DFT results

| Formula | Symmetry | System | Theory | Mean atomic volume [Å³ per atom] |
|---|---|---|---|---|
| LaGaSiN | P4/nmm | - | r2SCAN+SOC | 18 |
| H3F2 | P1 | pressurized to 3 GPa | PET-OMAD-S+D3(BJ) (machine-learned potential) | 8 |
| CsAu2PSe4 | I222 | at 1.5 GPa | DFT-HSE06 | 30 |
| MgHgGe2As4 | I-4 | uniaxially strained by +2.4% along [001] | BEEF-vdW | 27 |